{"compound": "La2CBr2", "space_group": "R-3m, #166", "method": "r2SCAN+rVV10", "electron mass m* in the basal (ab) plane [mₑ]": 0.49}
{"compound": "Sn2MnY6S14", "space_group": "P3, #143", "method": "r2SCAN meta-GGA", "electron mass m* in the basal (ab) plane [mₑ]": 6.2, "c-axis electron effective mass [mₑ]": 0.66}
{"compound": "Ag3SF", "space_group": "R3, #146", "method": "r2SCAN meta-GGA", "electron mass m* in the basal (ab) plane [mₑ]": 0.31, "c-axis electron effective mass [mₑ]": 0.33}
{"compound": "Ac4SeS5", "space_group": "Immm, #71", "method": "r2SCAN+rVV10", "me*[100] [mₑ]": 0.31, "electron m* (∥ b) [mₑ]": 0.34, "c-axis electron effective mass [mₑ]": 47}
{"compound": "CuNdOTe", "space_group": "P4/nmm, #129", "method": "r2SCAN meta-GGA", "electron mass m* in the basal (ab) plane [mₑ]": 1.1, "c-axis electron effective mass [mₑ]": 0.65}
{"compound": "CuSeO3", "space_group": "C2/m, #12", "method": "r2SCAN+rVV10", "electron mass 2° off the [10−1] direction [mₑ]": 2.1, "electron m* (∥ b) [mₑ]": 7.9, "electron mass 15° off the [101] direction [mₑ]": 15}
{"compound": "Li3SbS3", "space_group": "Pna21, #33", "method": "r2SCAN meta-GGA", "c-axis electron effective mass [mₑ]": 0.43, "electron m* (∥ b) [mₑ]": 0.87, "me*[100] [mₑ]": 1.7}
{"compound": "TmGdRb2O4", "space_group": "P-3m1, #164", "method": "r2SCAN meta-GGA", "electron mass m* in the basal (ab) plane [mₑ]": 0.70, "c-axis electron effective mass [mₑ]": 0.76}
{"compound": "Rb2ThI2Cl4", "space_group": "I4/mmm", "method": "r2SCAN+rVV10", "electron mass m* in the basal (ab) plane [mₑ]": 17, "c-axis electron effective mass [mₑ]": 17}
{"compound": "RhNaCs2Br6", "space_group": "P-3m1, #164", "method": "r2SCAN+rVV10", "electron mass m* in the basal (ab) plane [mₑ]": 0.89, "c-axis electron effective mass [mₑ]": 28}
{"compound": "KBr7", "space_group": "Cmcm, #63", "method": "r2SCAN+rVV10", "me*[100] [mₑ]": 3.9, "electron m* (∥ b) [mₑ]": 9.4, "c-axis electron effective mass [mₑ]": 28}
{"compound": "Na3LiPb3O8", "space_group": "R-3m", "method": "r2SCAN meta-GGA", "electron mass m* in the basal (ab) plane [mₑ]": 0.31, "c-axis electron effective mass [mₑ]": 0.43}
{"compound": "NdK2P5O15", "space_group": "Cc, #9", "method": "r2SCAN meta-GGA", "effective electron mass at 10° to the a* axis [mₑ]": 0.53, "electron mass transverse to that direction [mₑ]": 0.56}
{"compound": "HfSm3Na3S8", "space_group": "R-3m, #166", "method": "r2SCAN meta-GGA", "electron mass m* in the basal (ab) plane [mₑ]": 0.46, "c-axis electron effective mass [mₑ]": 2.0}
{"compound": "SnMgCu2Te4", "space_group": "I-4, #82", "method": "r2SCAN+rVV10", "electron mass m* in the basal (ab) plane [mₑ]": 0.22, "c-axis electron effective mass [mₑ]": 0.26}
{"compound": "CsCrP2Se4S3", "space_group": "C2", "method": "r2SCAN+rVV10", "electron m* (∥ b) [mₑ]": 2.0, "effective electron mass at 11° to the a* axis [mₑ]": 5.7, "electron mass 11° off the c-axis [mₑ]": 6.2}